Cu2SiO3 (Cmc21); DFT (r2SCAN); hole mass (along c) 1.0 m_e; hole mass (along b) 4.1 m_e; hole mass (along a) 4.1 m_e
Ti2SnO6 (P-31m); DFT (r2SCAN); hole mass (in the ab plane) 6.7 m_e; hole mass (along c) 0.65 m_e
CuGeO3 (Pbam); DFT (r2SCAN); hole mass (along b) 5.6 m_e; hole mass (along a) 11 m_e
Ba(OH)Cl·4H2O (P-1); r2SCAN+rVV10; hole mass (at 15° from a) 5.1 m_e; hole mass (at 12° from [1−1−1]) 16 m_e; hole mass (at 7° from [01−1]) 24 m_e